With r²SCAN+SOC, we obtain for the Ta-Sn-Au compound Ta₁₂SnAu₃ in Fm3̄ (remark: doubtful: it includes the strain energy of another functional's geometry) an excess enthalpy over a mechanical mixture of Pm3̄n Ta₃Sn and Pm3̄n Ta₃Au of 3.070 meV atom⁻¹.